Relaxed structures from a DFT study of the step Si2H6(g) → SiH3* + SiH3* (at two bonded surface atoms (bare Si and bare Ge)) on otherwise H-covered Si(110)

They can include metastable forms, forms that only their symmetry keeps from distorting, and reference structures, such as a clean host or a free molecule. Many lattices were held, and may come from another functional. Learned potentials proposed many of the starting structures, and made any amorphous part.

A slab (1 Ge, 28 H and 61 Si atoms), relaxed in r2SCAN+rVV10 with the first 24 atoms held:
90
Lattice="11.5311 0 0 0 10.8716 0 0 0 22" pbc="T T F"
H 0 0.499 4.75
H 3.844 0.499 4.75
H 7.687 0.499 4.75
H 1.922 3.578 4.75
H 5.766 3.578 4.75
H 9.609 3.578 4.75
H 0 5.934 4.75
H 3.844 5.934 4.75
H 7.687 5.934 4.75
H 1.922 9.014 4.75
H 5.766 9.014 4.75
H 9.609 9.014 4.75
Si 0 1.359 5.967
Si 3.844 1.359 5.967
Si 7.687 1.359 5.967
Si 1.922 2.718 5.967
Si 5.766 2.718 5.967
Si 9.609 2.718 5.967
Si 0 6.795 5.967
Si 3.844 6.795 5.967
Si 7.687 6.795 5.967
Si 1.922 8.154 5.967
Si 5.766 8.154 5.967
Si 9.609 8.154 5.967
Si 0.003 0 7.876
Si 3.846 0.003 7.885
Si 7.683 0.001 7.877
Si 1.926 4.076 7.878
Si 5.763 4.073 7.887
Si 9.608 4.076 7.876
Si 0 5.429 7.873
Si 3.845 5.434 7.878
Si 7.686 5.431 7.873
Si 1.924 9.516 7.874
Si 5.764 9.514 7.877
Si 9.609 9.519 7.873
Si 0.005 1.368 9.786
Si 3.848 1.351 9.817
Si 7.68 1.359 9.795
Si 1.93 2.718 9.797
Si 5.761 2.724 9.82
Si 9.606 2.71 9.787
Si 3.843 6.796 9.793
Si 7.691 6.797 9.782
Si 11.526 6.795 9.782
Si 1.918 8.149 9.783
Si 5.767 8.149 9.79
Si 9.61 8.158 9.785
Si 0.004 0.015 11.701
Si 1.92 4.088 11.707
Si 5.766 4.102 11.739
Si 9.607 4.065 11.701
Si 7.699 5.438 11.696
Si 11.521 5.428 11.691
Si 3.839 5.454 11.723
Si 1.909 9.509 11.695
Si 5.774 9.49 11.718
Si 9.617 9.53 11.692
Si 3.845 10.834 11.723
Si 7.684 10.869 11.71
Si -0.001 1.375 13.616
Si 7.677 1.371 13.612
Si 1.904 2.732 13.615
Si 9.602 2.705 13.615
Si 3.824 6.83 13.633
Si 7.73 6.806 13.595
Si 11.517 6.789 13.593
Si 1.886 8.145 13.597
Si 5.79 8.118 13.631
Si 9.626 8.167 13.592
Ge 3.844 1.346 13.669
Si 5.781 2.747 13.657
H 0.01 0.498 14.828
H 7.671 0.508 14.832
H 1.904 3.597 14.833
H 9.598 3.583 14.826
H 3.765 5.948 14.836
H 7.82 5.938 14.802
H 11.51 5.929 14.815
H 1.802 9.017 14.803
H 5.85 9.003 14.832
H 9.629 9.025 14.816
Si 3.895 0.328 15.839
Si 5.719 3.745 15.793
H 5.926 5.21 15.82
H 3.716 9.732 15.841
H 4.39 3.457 16.396
H 5.209 0.64 16.459
H 6.766 3.107 16.634
H 2.82 0.943 16.658

A slab (1 Ge, 28 H and 61 Si atoms), relaxed in rev-vdW-DF2 with the first 24 atoms held:
90
Lattice="11.5311 0 0 0 10.8716 0 0 0 22" pbc="T T F"
H 0 0.499 4.75
H 3.844 0.499 4.75
H 7.687 0.499 4.75
H 1.922 3.578 4.75
H 5.766 3.578 4.75
H 9.609 3.578 4.75
H 0 5.934 4.75
H 3.844 5.934 4.75
H 7.687 5.934 4.75
H 1.922 9.014 4.75
H 5.766 9.014 4.75
H 9.609 9.014 4.75
Si 0 1.359 5.967
Si 3.844 1.359 5.967
Si 7.687 1.359 5.967
Si 1.922 2.718 5.967
Si 5.766 2.718 5.967
Si 9.609 2.718 5.967
Si 0 6.795 5.967
Si 3.844 6.795 5.967
Si 7.687 6.795 5.967
Si 1.922 8.154 5.967
Si 5.766 8.154 5.967
Si 9.609 8.154 5.967
Si 0.003 0.003 7.889
Si 3.846 0.007 7.899
Si 7.683 0.004 7.891
Si 1.926 4.073 7.892
Si 5.763 4.07 7.901
Si 9.608 4.073 7.889
Si 0 5.432 7.886
Si 3.845 5.437 7.891
Si 7.686 5.434 7.887
Si 1.925 9.513 7.888
Si 5.764 9.51 7.891
Si 9.609 9.516 7.887
Si 3.849 1.349 9.845
Si 0.004 1.366 9.811
Si 7.679 1.357 9.821
Si 1.93 2.72 9.823
Si 5.762 2.727 9.847
Si 9.606 2.712 9.812
Si 3.844 6.793 9.819
Si 7.692 6.794 9.808
Si 11.527 6.792 9.808
Si 1.918 8.151 9.808
Si 5.768 8.15 9.816
Si 9.611 8.16 9.81
Si 0.004 0.021 11.74
Si 7.684 0.001 11.747
Si 1.921 4.083 11.746
Si 9.608 4.06 11.74
Si 7.702 5.442 11.735
Si 11.522 5.43 11.729
Si 1.908 9.505 11.733
Si 9.618 9.528 11.729
Si 5.767 4.1 11.779
Si 3.839 5.458 11.762
Si 5.776 9.486 11.757
Si 3.846 10.835 11.764
Si 7.733 6.803 13.65
Si 11.515 6.783 13.649
Si 9.628 8.175 13.648
Ge 3.848 1.335 13.735
Si 0 1.371 13.675
Si 7.677 1.366 13.666
Si 1.907 2.736 13.674
Si 9.602 2.71 13.673
Si 5.783 2.752 13.714
Si 3.824 6.826 13.688
Si 1.884 8.148 13.651
Si 5.792 8.122 13.686
H 0.009 0.474 14.887
H 7.671 0.483 14.89
H 1.903 3.624 14.893
H 9.596 3.608 14.885
H 3.762 5.927 14.894
H 7.828 5.918 14.86
H 11.507 5.903 14.874
H 1.797 9.038 14.86
H 5.854 9.024 14.89
H 9.63 9.053 14.874
Si 3.899 0.308 15.916
Si 5.722 3.762 15.858
H 5.943 5.235 15.885
H 3.709 9.702 15.917
H 5.226 0.616 16.539
H 4.379 3.481 16.463
H 2.818 0.936 16.741
H 6.771 3.107 16.705

A slab (1 Ge, 28 H and 61 Si atoms), relaxed in PBEsol with the first 24 atoms held:
90
Lattice="11.5311 0 0 0 10.8716 0 0 0 22" pbc="T T F"
H 0 0.499 4.75
H 3.844 0.499 4.75
H 7.687 0.499 4.75
H 1.922 3.578 4.75
H 5.766 3.578 4.75
H 9.609 3.578 4.75
H 0 5.934 4.75
H 3.844 5.934 4.75
H 7.687 5.934 4.75
H 1.922 9.014 4.75
H 5.766 9.014 4.75
H 9.609 9.014 4.75
Si 0 1.359 5.967
Si 3.844 1.359 5.967
Si 7.687 1.359 5.967
Si 1.922 2.718 5.967
Si 5.766 2.718 5.967
Si 9.609 2.718 5.967
Si 0 6.795 5.967
Si 3.844 6.795 5.967
Si 7.687 6.795 5.967
Si 1.922 8.154 5.967
Si 5.766 8.154 5.967
Si 9.609 8.154 5.967
Si 0.002 0 7.877
Si 3.846 0.004 7.887
Si 7.683 0.001 7.879
Si 1.926 4.075 7.88
Si 5.764 4.072 7.889
Si 9.608 4.076 7.877
Si 0 5.43 7.875
Si 3.845 5.434 7.878
Si 7.686 5.431 7.875
Si 1.924 9.516 7.876
Si 5.764 9.513 7.878
Si 9.609 9.519 7.875
Si 0.005 1.367 9.789
Si 3.848 1.351 9.821
Si 7.68 1.359 9.798
Si 1.93 2.718 9.8
Si 5.762 2.724 9.823
Si 9.606 2.711 9.79
Si 3.844 6.795 9.794
Si 7.691 6.797 9.785
Si 11.527 6.794 9.785
Si 1.919 8.149 9.786
Si 5.767 8.149 9.791
Si 9.611 8.158 9.788
Si 0.004 0.014 11.706
Si 1.921 4.086 11.712
Si 5.767 4.103 11.742
Si 9.607 4.066 11.705
Si 7.7 5.441 11.702
Si 11.523 5.429 11.697
Si 3.839 5.453 11.725
Si 1.91 9.506 11.702
Si 5.775 9.49 11.72
Si 9.618 9.528 11.698
Si 3.845 10.833 11.729
Si 7.685 10.869 11.713
Si 0 1.374 13.621
Si 7.677 1.371 13.616
Si 1.909 2.728 13.621
Si 9.603 2.706 13.62
Si 3.829 6.824 13.637
Si 7.726 6.808 13.605
Si 11.518 6.789 13.603
Si 1.891 8.142 13.607
Si 5.787 8.122 13.634
Si 9.626 8.167 13.601
Ge 3.848 1.342 13.678
Si 5.781 2.745 13.659
H 0.008 0.488 14.842
H 7.669 0.501 14.849
H 1.908 3.604 14.85
H 9.598 3.594 14.84
H 7.8 5.929 14.825
H 11.509 5.917 14.833
H 1.824 9.026 14.826
H 5.832 9.02 14.846
H 9.63 9.037 14.833
H 3.785 5.929 14.85
Si 3.912 0.334 15.849
Si 5.708 3.737 15.796
H 5.941 5.215 15.823
H 3.718 9.723 15.848
H 4.355 3.462 16.389
H 5.247 0.642 16.464
H 2.839 0.962 16.687
H 6.746 3.077 16.658
